DFT results

We ran r2SCAN+rVV10 on Ir1 O6 Y2 (No. 14) and found that its net magnetization is 0.00 μB per atom.

We ran r2SCAN meta-GGA on Cu1 Ge23 N24 V72 (No. 42) (remark: the magnetic order is undecided) and found that its net magnetization is 0.01 μB per atom.

We ran r2SCAN+rVV10 on ordered ZnSe<sub>0.75</sub>S<sub>0.25</sub> (No. 215) and found that its net magnetization is 0.00 μB per atom.

We ran HSE06+D3 on Cu3 Nb1 S2 Te2 (No. 35) and found that its net magnetization is 0.00 μB per atom.